Simulation summary

PtCo3Ca2 [R-3m] / DFT-PBEsol / elastic stiffness coefficient c13 74.14 GPa / elastic stiffness coefficient c33 177.4 GPa / elastic stiffness coefficient c44 47.47 GPa / maximum site-projected spin moment 1.452 μB / Voigt-Reuss-Hill Poisson ratio ν_VRH 0.315 / longitudinal wave velocity of the polycrystalline aggregate 4.692 km s⁻¹
MgY2Cu [P4/mmm] / OFR2 / near-Fermi-level density of states (DOS, window half-width ≈ 0.2 eV) 0.860 states/eV per atom / avg. Fermi velocity vF 3.328 10⁵ m/s
Co4Fe3Ge [P4/mmm], at p = 8 GPa / hybrid DFT (HSE06) / calculated electronic band gap 0.00 eV
Hg3Se2Te [C2] / M11-L (remark: doubtful) / mh* (harmonic average over directions) 1.482 m0
Hf2InC [R3m] / r2SCAN+rVV10 / near-Fermi-level density of states (DOS, window half-width ≈ 0.2 eV) 0.227 states/eV per atom / avg. Fermi velocity vF 6.657 10⁵ m/s
Al3P2Sb [Cm] / HISS / average volume per atom 22.9 A^3/atom
ordered WS1.5Te0.5 [P3m1] / vdW-DF2 (remark: doubtful: the gap is so narrow that the bands may be crossed or inverted) / calculated electronic band gap 0.07 eV
Sr3AsBr3 [Pm-3m] / hybrid DFT (HSE06) / lowest Γ-point phonon frequency excluding acoustic modes (imaginary reported as negative) 34.91 cm⁻¹
SrPbMo2O8 [I-4] / DFT-PBEsol / average volume per atom 14.6 A^3/atom
InSiTe3 [P-31m], -2.4% strain along the [1-100] axis, no transverse cell relaxation / DD-r2SCANH / calculated electronic band gap 1.05 eV
Zn3Ga2Se6 [R3], -1% uniaxial strain along [0001] / DFT (LDA) / E_strained − E_unstrained 0.844 meV atom⁻¹ / uniaxial stress (tension positive) -1.079 GPa
AuScBa2O4 [P4/mmm] / MACE-MPA-0 (machine-learned potential) / arithmetic mean of the Voigt and Reuss shear moduli 32.45 GPa / Young's modulus (Voigt–Reuss–Hill average) 86.44 GPa / elastic stiffness coefficient c11 155.4 GPa / elastic stiffness coefficient c12 48.49 GPa / elastic stiffness coefficient c13 42.23 GPa / elastic stiffness coefficient c33 198.0 GPa